Calculations on LaNdCu2O4 (space group P-3m1) with r2SCAN shifted to the HSE06 gap yield a refractive index at long wavelengths of 2.04, an electronic permittivity of 4.18, a refractive index at 589 nm of 2.13, a birefringence at long wavelengths of 0.126, a birefringence at 589 nm of 0.160 and a Abbe number of 16.
With r2SCAN shifted to the HSE06 gap, we obtain for Ti2AlAg2S6 (space group C2/m) a refractive index at long wavelengths of 2.91, an electronic permittivity of 8.49, a refractive index at 589 nm of 3.69, a birefringence at long wavelengths of 0.315, a birefringence at 589 nm of 1.474 and an onset of direct absorption at 1 per μm of 1.41 eV.